Computed values

crystal  symmetry  theory  formation energy from the elements [eV/atom]
Mg2Ag5Al  Pbam  LDA  -0.21
titanium telluride (Ti3Te2)  I4/mmm  r²SCAN+D4  -0.64
barium strontium tin fluoride (BaSr7Sn8F48)  Fm-3m  r²SCAN0  -3.39
Mn6Zn2CN  P4/mmm  r²SCAN  -0.25